Computed values

Formula  Symmetry  Case  Method  Remark  Result
hexagonal Si2Ta  P6222  Sn impurity, rich limits set by the pure elements or spontaneous vacancies, ignoring other compounds  optB86b-vdW on r²SCAN geometries  not checked against measurements  Q_int (equilibrium, Ta-rich, from the most stable site) 6.67 eV; Q_int (equilibrium, Si-rich, from the most stable site) 5.99 eV
aqueous-phase H2PO4⁻-induced Zn–O cleavage of Zn(OH)(H2O)2–OZn(OH)(H2O)2 (a cluster representing an oxide of In, Ga, Zn or Sn, such as IGZO or ITO)  -  3 further explicit waters, etchant at 1 mol/L, a path on which the metal first binds the new group  r²SCAN-D4/SMD//B3LYP-D4  this method missed its lab check; includes the metal's uptake of water; the metal may hold too few waters; forms with a further bridge, which can be much lower, were left out  relative Gibbs energy of TS1 (Zn-O formation, 25 °C, separated reactants taken as zero) -30.4 kJ mol⁻¹; Gibbs free energy change at 25 °C from the separated reactants to the second intermediate, with the bond intact and a new non-water ligand on the metal center -38.9 kJ mol⁻¹; G(TS3, Zn-O breaking) − ΣG(isolated reactants) at 25 °C -32.4 kJ mol⁻¹
the reaction chd* → cyclo[CH2CHCHCHCHCH]* + H* on Pt(111)  -  chd: 1,3-cyclohexadiene  r²SCAN+rVV10//rev-vdW-DF2  the same calculation in rev-vdW-DF2 missed its lab check  Ea from the adsorbed reactant 0.60 eV; transition-state level on the energy profile, with the gas-phase reactant as zero -2.32 eV
the reaction Al(CH3CH(CH2)CH3)3Cl* + NiCl* → Al(CH3CH(CH2)CH3)2Cl* + Ni(CH3CH(CH2)CH3)Cl* on Al-terminated Ni2Al3(10-11)  -  -  RPBE//rev-vdW-DF2  the saddle is only one stage's, and another may be higher; DFT didn't follow the whole path; the saddle is mainly another motion than the bond's breaking  transition-state energy relative to the separately adsorbed reactants 0.80 eV
orthorhombic Si2Ti  Cmcm  C–vacancy complex (C_{i}–V_{Ti})  LAK + defect scattering theory  not checked against measurements; only metastable, as the same atoms are lower as a pair  isotropic average of the dilute-limit defect resistivity per at.% 63.9 μΩ cm per at.%
hexagonal Ti  P63/mmc  Ru interstitial migration  RPBE on r²SCAN geometries  not checked against measurements  transition-state solution energy of Ru, highest saddle, vs. elemental bulk Ru 1.27 eV
gaseous NiPr  -  name: isopropylnitrene  G0W0@ωB97X-D3(BJ)//ωB97X-D3(BJ)  not checked against measurements  EB of occupied level 1 (numbered from the HOMO, degenerate levels grouped) 10.7 eV; EB of occupied level 2 (numbered from the HOMO, degenerate levels grouped) 11.7 eV; EB of occupied level 3 (numbered from the HOMO, degenerate levels grouped) 12.8 eV; EB of occupied level 4 (numbered from the HOMO, degenerate levels grouped) 13.0 eV; EB of occupied level 5 (numbered from the HOMO, degenerate levels grouped) 13.4 eV; EB of occupied level 6 (numbered from the HOMO, degenerate levels grouped) 13.7 eV
aqueous conversion of [Mg(C3H2O4)(OH)(H2O)3]⁻ (octahedral, singlet, ligand bound by 2 carboxyl O) to [Mg(C3H2O4)(OH)(H2O)4]⁻ (octahedral, singlet, ligand bound by 1 carboxyl O)  -  balanced by liquid water; ligand, in any protonation state: malonate  LC-ωPBE-D3(BJ)/SMD//B3LYP-D4 with no outer waters  not checked against measurements  standard Gibbs free energy change at 25 °C 20.1 kJ mol⁻¹
amorphous indium gallium zinc oxide with an atomic ratio of In:Ga:Zn = 2:3:1  -  H atom (neighbours In at 1.82 Å (which has 4 O); nearest O at 2.60 and 2.68 Å; H at 2.24 Å) at an O vacancy holding two H (charge 0; as two H on metals; the missing O was bonded to 2 In and 2 Ga; nearest metals Ga at 2.2 Å, In at 2.3 Å, In at 2.4 Å, Ga at 2.5 Å and In at 3.4 Å)  r²SCAN  such values missed their lab check, which had only other elements; a learned potential made the glass  nuclear quadrupole coupling constant C_Q of ²H 0.047 MHz; quadrupole asymmetry parameter η 0.12
single Cu adatom on monolayer WSe2 under 1.5% of biaxial tension  -  -  PBEsol  the same calculation in r2SCAN+rVV10 missed its lab check on metal adatoms  Eb of the adatom relative to the free atom (negative = bound) -1.425 eV
V_Si near the HfSiO4/Si(001) interface  -  1.8 Å into the Si from interface 1, the upper (001) face of Si against HfSiO4, at a site bonded to 4 Si  HSE06  one site in one model; a metastable level; a nearby site is lower; a lower state of another sort isn't counted; the defect moves or rebonds away from this site; its rebonding leaves an atom further out short of a bond; not converged with the cell's size; this method missed its lab check  thermodynamic transition level ε(-1/-2) relative to the Si valence band maximum 0.87 eV; (-1/-2) charge transition level below the CBM of Si 0.26 eV; thermodynamic transition level ε(-1/-2) relative to the valence band maximum of amorphous HfSiO4 3.64 eV; Ec − E(-1/-2), amorphous HfSiO4 2.26 eV
splitting of the Ge–Ge bond of the SiGe model cluster Ge(SiH3)2(OH)-GeH3 in water with OH⁻ as the etching species  -  3 further explicit waters, etchant at 1 mol/L, associative path  LC-ωPBE-D3(BJ)/SMD//B3LYP-D4  this method missed its lab check; the change with temperature is unreliable; ωB97M-V's barriers for Ge and SiGe are far above those from measured etch rates  per-bond log10 TST rate (rate in s⁻¹) for 1 M etchant at T = 80 °C -2.5